Task: estimate the r2SCAN result for Nb at the Cu(111)/β-Si3N4(0001) coincidence interface (energetically preferred site, 0.50 nm² of interface per solute atom, 9:1 surface cells matched at 0°, mismatch strain of -0.3% and -0.3% taken up by Si3N4) (remark: an idealized interface, with no sites tried inside the Si3N4).
Answer: minimum Nb-N distance from the solute 2.01 angstrom, minimum Nb-Cu distance from the solute 2.53 angstrom, minimum Nb-Si distance from the solute 2.62 angstrom, QTAIM charge of the Nb solute 1.30 e, Hirshfeld-projected local moment on the Nb impurity atom 0.00 μ_B and volume of the Voronoi polyhedron around the Nb solute 13.2 Å^3